Computed values

Ti$_4$IrPt intermetallic (P4/mmm, no. 123) by vdW-DF2 => volume per atom 17 Å³/atom
Ag5Zn (P-6m2) by DFT-LDA => volume per atom 16 Å³/atom
TiPt$_6$Pd intermetallic (P4/mmm, no. 123), biaxially strained by -2% in the (001) plane by DFT (PBEsol) => volume per atom 15 Å³/atom
La$_2$PtCu intermetallic (Amm2, no. 38) by DFT (PBEsol) => volume per atom 24 Å³/atom